## GdGaO3 in Pnma
DFT (r2SCAN) results
remark: not an altermagnet
spin polarisation of a current along its best direction: 0.00 %
largest altermagnetic splitting: 0.00 eV
mean altermagnetic splitting: 0.000 eV

## palmierite-type strontium orthovanadate
hybrid DFT (HSE06) results
calculated band gap: 5.29 eV
expt.: optical gap 3.85 eV (rhombohedral, fundamental absorption boundary, optical absorption)

## CaMoO3 in Pnma
DFT (PBEsol) results
calculated band gap: 0.00 eV

## kurnakovite (MgB3O3(OH)5·5H2O), (001) surface
r2SCAN+rVV10 results
ionization energy: 6.16 eV

## Sr4Al6O12Te in I-43m
hybrid DFT (HSE06) results
calculated band gap: 3.76 eV

## zirconium nitride Zr8N5 in P-4m2
DFT (r2SCAN) results
density: 6.82 g/cm³
energy above competing phases: 31 meV/atom
cohesive energy: 6.87 eV/atom
states at Fermi level: 0.44 per eV per atom

## Mg2GeSiN4 in Pc
a learned potential, harmonic, on a structure that the potential relaxed and DFT didn't results
lowest optical phonon at Γ (negative if imaginary) by a learned potential: 179 cm⁻¹
highest phonon at Γ without the LO shift by a learned potential: 909 cm⁻¹
lowest phonon among the waves that double the cell (negative if imaginary) by a learned potential: 137 cm⁻¹
most imaginary phonon (negative, or 0 if there is none) by a learned potential: 0 cm⁻¹
top of the phonon spectrum by a learned potential: 1000 cm⁻¹
mean phonon frequency by a learned potential: 496 cm⁻¹

## Th2Fe17 in R-3m
DFT (r2SCAN) results
shear modulus: 57 GPa
Young's modulus: 149 GPa

## calcium bismuth oxide Ca3Bi2O in Cmcm, (130) surface
r2SCAN+rVV10 results
work function: 3.83 eV

## K2S2O7 (potassium disulfate) in C2/c
DFT (r2SCAN) results
magnetic moment: 0.00 μB per atom

## TiFeAs in Pnma, double counting: fixed, bands: r2scan, kelvin: 600
r2SCAN+DMFT at 600 K with a fixed double counting results
magnetic ions' share of the states at the poorer edge of the gap by DMFT, taken as 0 if there is no gap or a wide band sets it: 0.00 %

## strontium tantalum oxide Sr5Ta4O15 in P-3m1
hybrid DFT (HSE06) results
volume: 13.3 Å³ per atom

## Y2FeAl4Ge2 in I4/mmm
DFT (r2SCAN) results
magnetic moment: 0.00 μB per atom

## lithium holmium palladium oxide LiHoPd6O8 in Pm-3
hybrid DFT (HSE06) results
remark: 4f levels left out
calculated band gap: 0.47 eV

## cesium platinum sulfide Cs2Pt3S4 in Fmmm
the RPA on formation and cohesion (on r2SCAN's orbitals) results
formation energy by the RPA: -0.82 eV per atom

## dorallcharite (TlFe3(SO4)2(OH)6)
PBEsol+DMFT at 600 K results
magnetic ions' share of the states at the poorer edge of that gap: 65 %

## CoTe2O5 in Pnma
r2SCAN+U results
density: 5.55 g/cm³
energy above competing phases: 14 meV/atom

## YBiTe3 in R3m
r2SCAN+rVV10 results
mass that the first step takes up as O2: 1.4 %

## Bi2(SeO4)(TeO3)2 in C2/c
r2SCAN+rVV10 results
shear modulus: 23 GPa
Young's modulus: 59 GPa

## h-MnScO3
r2SCAN+DMFT at 600 K, paramagnetic results
instantaneous local moment by DMFT: 3.916 μB
lasting local moment by DMFT: 3.83 μB
paramagnet's gap by DMFT: 1.9 eV

## InF3 (indium(III) fluoride) in R-3c
DFT (r2SCAN) results
formation energy: -2.80 eV per atom
expt.: formation enthalpy -1189.9 kJ/mol (298 K)

## Bi2InSe4I in C2/m, (20-1) surface
r2SCAN+rVV10 results
surface energy: 0.33 J/m²

## Tl4SI2(101) slab in Pbam
r2SCAN+rVV10 results
surface energy: 0.24 J/m²

## silver zinc indium telluride AgZnInTe3 in Cm
G0W0 with the Wannier-Mott model (from r2SCAN) results
remark: with the binding by the Wannier-Mott model
calculated optical gap by G0W0 and the Bethe-Salpeter equation: 1.02 eV
energy of the lowest direct exciton by G0W0 and the Bethe-Salpeter equation: 1.02 eV